Simulation summary

At the PBEsol on HSE06 geometries level, the Al–C complex (Al_Zr–C_O) in hafnium zirconate (space group Pc) (polar orthorhombic phase, Hf and Zr in alternate (001) planes, charge 0, spin 1/2, on the O site with 1 Hf and 2 Zr at a mean 2.11 Å, about C1 symmetry, nucleus: O with 1 Zr at 2.03 Å and 2 Hf at 2.04 to 2.12 Å, 3.07 Å from the atom with the most spin) shows an a_iso(¹⁷O) of -9.82 MHz, an anisotropic part b of the ¹⁷O hyperfine interaction (A∥ = a_iso + 2b) of -1.90 MHz and a ∫(ρ↑ − ρ↓) dV over the atom's Voronoi cell of 0.017 electrons.
At the PBEsol on HSE06 geometries level, vanadium incorporated on the Al sublattice in corundum (aluminium oxide) (charge +1, spin 1/2, about C1 symmetry, nucleus: O with 3 Al at 1.87 to 2.00 Å and 1 V at 1.91 Å, 1.91 Å from the atom with the most spin) shows an a_iso(¹⁷O) of 2.89 MHz, an anisotropic part b of the ¹⁷O hyperfine interaction (A∥ = a_iso + 2b) of -6.64 MHz, a ¹⁷O quadrupolar coupling constant C_Q of 2.71 MHz and a ∫(ρ↑ − ρ↓) dV over the atom's Voronoi cell of 0.035 electrons.